crystalline WZrC<sub>2</sub> deposited on amorphous HfO<sub>2</sub> / r2SCAN with HSE06 band edges (remark: a learned potential made the glass; doubtful) / Schottky barrier height for holes 3.775 eV
Mg/ZnO(10-10) / r2SCAN with HSE06 band edges (remark: this method failed its lab check) / Schottky barrier height for electrons 0.11 eV / Schottky barrier height for holes 2.39 eV
Pnma BaCO3(001) on Pc Ag2ZnSiS4(010) / r2SCAN+rVV10 with HSE06 band edges / VBM of the film relative to the substrate -0.40 eV / CBM of the film relative to the substrate 2.89 eV
cubic Tl2PtCl6 (110) with a tetragonal InGaP2 (100) [zincblende (110)] overlayer / r2SCAN+rVV10 / work of separation (WoS) 0.35 J/m2 / d<sub>min</sub> (film–substrate) 2.09 Å / dipole potential step across the interface -1.27 eV
NbRh<sub>3</sub>/N-terminated diamond(001) / DFT-r2SCAN / energy per unit interface area 3.66 J/m2
I4/mmm Tb2O2Te(103) on R-3m KErS2(10-14) / r2SCAN+rVV10 with HSE06 band edges (remark: 4f levels left out) / VBM of the film relative to the substrate 1.42 eV / CBM of the film relative to the substrate -0.01 eV
film of P6<sub>3</sub>mc CdSe(10-10) on P-3m1 SnS<sub>2</sub>(0001) / r2SCAN+rVV10 with HSE06 band edges / VBM of the film relative to the substrate 1.13 eV / CBM of the film relative to the substrate 0.30 eV
YIn/c-BN(110) / DFT-r2SCAN / energy per unit interface area 2.41 J/m2